DFT results

* polar o-phase (Pca21) HfO2 (101) film with 8 layers of metal ions and vacuum on both sides, P ∥ c, NH2⁻(ads) on the P+ face and H⁺(ads) on the P− face, 1 of each per 36 Å² cell: r2SCAN+rVV10 (remark: not checked against measurements) mean bond length of NH2 bound to 2 cations (at the polarization's positive face) 2.31 Å, mean Bader charge of NH2 bound to 2 cations (at the polarization's positive face) -0.62 e, mean bond length of O bound to 2 cations (at the polarization's positive face) 2.03 Å, mean Bader charge of O bound to 2 cations (at the polarization's positive face) -1.30 e, mean bond length of O bound to 3 cations (at the polarization's positive face) 2.12 Å, mean Bader charge of O bound to 3 cations (at the polarization's positive face) -1.33 e
* a free-standing (010) film of 6 cation layers cut from polar orthorhombic (Pca21) Hf0.5Zr0.5O2, polar axis c, Hf and Zr in alternate planes, with 2 × (O replaced by NH) on each face per 27 Å² cell: r2SCAN+rVV10 (remark: not checked against measurements) mean bond length of NH2 bound to 2 cations (at the surface) 2.28 Å, mean Bader charge of NH2 bound to 2 cations (at the surface) -0.61 e, mean bond length of O bound to 2 cations (at the surface) 2.00 Å, mean Bader charge of O bound to 2 cations (at the surface) -1.28 e, mean bond length of O bound to 4 cations (at the surface) 2.21 Å, mean Bader charge of O bound to 4 cations (at the surface) -1.38 e
* 12-cation-layer α-Al2O3(10-10) slab (corundum, R-3c) in vacuum, indexed with a = 4.8 Å, b = 4.8 Å, c = 13.0 Å, coverage of 3 NH3 per 62 Å² on each surface: r2SCAN+rVV10 (remark: not checked against measurements) mean bond length of NH2 bound to 2 cations (at the surface) 1.98 Å, mean Bader charge of NH2 bound to 2 cations (at the surface) -0.80 e, mean bond length of NH3 bound to 1 cation (at the surface) 2.03 Å, mean Bader charge of NH3 bound to 1 cation (at the surface) 0.00 e, mean bond length of O bound to 2 cations (at the surface) 1.76 Å, mean Bader charge of O bound to 2 cations (at the surface) -1.65 e
* a free-standing (-101) film of 8 cation layers cut from monoclinic (P21/c) ZrO2, with 3 NH3 taken up on each face per 35 Å² cell: r2SCAN+rVV10 (remark: not checked against measurements; some molecules are loosely bound and turn easily; sensitive to the arrangement of H) mean bond length of NH2 bound to 2 cations (at the face with the higher vacuum level) 2.32 Å, mean Bader charge of NH2 bound to 2 cations (at the face with the higher vacuum level) -0.65 e, mean Bader charge of NH3 bound to no cations (at the face with the higher vacuum level) 0.01 e, mean bond length of NH3 bound to 1 cation (at the face with the higher vacuum level) 2.39 Å, mean Bader charge of NH3 bound to 1 cation (at the face with the higher vacuum level) 0.06 e, mean bond length of O bound to 3 cations (at the face with the higher vacuum level) 2.11 Å
* free-standing (01-11) film of 6 cation layers cut from hexagonal (P-3m1) La2O3, indexed using lattice parameters 3.9, 3.9 and 6.1 Å, 2×1 simulation cell, 1 NH3 per 55 Å² added to each of the two surfaces: r2SCAN+rVV10 (remark: not checked against measurements) mean bond length of NH2 bound to 2 cations (at the surface) 2.58 Å, mean Bader charge of NH2 bound to 2 cations (at the surface) -0.73 e, mean bond length of O bound to 3 cations (at the surface) 2.33 Å, mean Bader charge of O bound to 3 cations (at the surface) -1.36 e, mean bond length of O bound to 4 cations (at the surface) 2.45 Å, mean Bader charge of O bound to 4 cations (at the surface) -1.38 e